Computed values

We ran DFT (r2SCAN) on Cu on Zn's site next to Ga on Zn's site in wurtzite ZnO in P63mc and found that its lowest energy found relative to the nearest pair (charge 0, 4.56 Å apart) is 0.20 eV.